{"formula": "SnCd3SeTe3", "sg": "R3m", "xc": "HSE06 hybrid DFT", "density [g/cm³]": 5.313, "average distance from each atom to its closest neighbor [Å]": 2.824, "a-axis length [Å]": 4.546, "c [Å]": 48.07, "Sn-site bond length averaged over the 4 nearest neighbours [Å]": 3.066}
{"formula": "AgSr2Sb", "sg": "R-3m", "xc": "DFT (PBEsol)", "softest optical mode frequency at q = 0 (negative if unstable) [1/cm]": 60.81}
{"formula": "IrMoZrTi", "sg": "F-43m", "xc": "r2SCAN meta-GGA", "computed energy band gap [eV]": 0.00}
{"formula": "HgCd6Se3Te4", "sg": "R3m", "xc": "Stillinger-Weber (force field)", "Voigt–Reuss–Hill shear modulus [GPa]": 22.43, "E_Hill [GPa]": 58.01, "second-order elastic constant C11 [GPa]": 78.73, "second-order elastic constant C12 [GPa]": 31.71, "second-order elastic constant C13 [GPa]": 29.28, "second-order elastic constant C33 [GPa]": 82.67}
{"formula": "AgScSe2", "sg": "P-421m", "xc": "PET-OMat-S (machine-learned potential)", "remark": "without LO-TO splitting", "maximum zone-center phonon frequency (no LO-TO splitting) [1/cm]": 217}
{"formula": "Mg5Y3", "sg": "I4/mmm", "xc": "r2SCAN meta-GGA", "bulk resistivity at room temperature [μΩ cm]": 39.7}
{"formula": "RbBrF2", "sg": "R-3m", "case": "-2.25% biaxial strain in the (0001) plane, other dimensions held", "xc": "r2SCAN+D3(BJ)", "static k value": 4.8}
{"formula": "SnSeTe", "sg": "P63mc", "case": "on the lattice of TiSeTe", "xc": "rVV10", "remark": "without LO-TO splitting", "maximum zone-center phonon frequency (no LO-TO splitting) [1/cm]": 199}